Simulation summary

amorphous indium-zinc oxide (1:1 In:Zn), O atom (neighbours Zn at 1.90 Å (which has 4 O), In at 2.23 Å (6 O), In at 2.31 Å (5 O), In at 2.32 Å (6 O)), defect-free, quenched sample 4, 1 eV broadening, energy scale calibrated to ZnO's measured peak; LAK with a full core hole on r2SCAN geometries (remark: such values missed their lab check; a learned potential made the glass); onset of the O K-edge absorption (where the cross-section reaches 0.25 Mb) 531.21 eV; centroid of the O K-edge absorption (over 528 to 548 eV) 538.19 eV; peak energy of the O K-edge absorption (1st of 3 peaks) 533.0 eV; peak energy of the O K-edge absorption (2nd of 3 peaks) 537.9 eV; peak energy of the O K-edge absorption (3rd of 3 peaks) 539.3 eV
amorphous multicomponent oxide with In, Ga and Zn cations in a mole ratio of 5:1:3, O atom (neighbours In at 2.10 Å (which has 5 O), In at 2.12 Å (6 O), Zn at 2.13 Å (5 O), In at 2.14 Å (6 O)), defect-free, quenched sample 4, 1 eV broadening, energy scale calibrated to ZnO's measured peak; r2SCAN with half a core hole (remark: such values missed their lab check; a learned potential made the glass); onset of the O K-edge absorption (where the cross-section reaches 0.25 Mb) 531.39 eV; centroid of the O K-edge absorption (over 528 to 548 eV) 538.43 eV; peak energy of the O K-edge absorption (1st of 2 peaks) 534.0 eV; peak energy of the O K-edge absorption (2nd of 2 peaks) 539.9 eV
amorphous multicomponent oxide with In, Ga and Zn cations in a mole ratio of 2:2:1, O atom (neighbours In at 2.02 Å (which has 5 O), In at 2.06 Å (5 O), In at 2.32 Å (6 O)), defect-free, quenched sample 3, 1 eV broadening, energy scale calibrated to ZnO's measured peak; r2SCAN with half a core hole (remark: such values missed their lab check; a learned potential made the glass); onset of the O K-edge absorption (where the cross-section reaches 0.25 Mb) 530.79 eV; centroid of the O K-edge absorption (over 528 to 548 eV) 538.14 eV; peak energy of the O K-edge absorption (1st of 2 peaks) 532.6 eV; peak energy of the O K-edge absorption (2nd of 2 peaks) 536.6 eV
amorphous multicomponent oxide with In, Ga and Zn cations in a mole ratio of 1:3:6, O atom (neighbours Zn at 1.91 Å (which has 3 O), Zn at 1.96 Å (5 O), In at 2.08 Å (4 O); 2.77 Å from the defect) at an O vacancy (charge 0; the missing O was bonded to 1 In, 1 Ga and 2 Zn; nearest metals Ga at 1.7 Å, Zn at 1.7 Å, Zn at 1.9 Å, In at 2.8 Å and Ga at 3.5 Å), 1 eV broadening, energy scale calibrated to ZnO's measured peak; r2SCAN with half a core hole (remark: such values missed their lab check; a learned potential made the glass); onset of the O K-edge absorption (where the cross-section reaches 0.25 Mb) 530.58 eV; centroid of the O K-edge absorption (over 528 to 548 eV) 538.50 eV; peak energy of the O K-edge absorption (1st of 3 peaks) 536.4 eV; peak energy of the O K-edge absorption (2nd of 3 peaks) 541.1 eV; peak energy of the O K-edge absorption (3rd of 3 peaks) 545.3 eV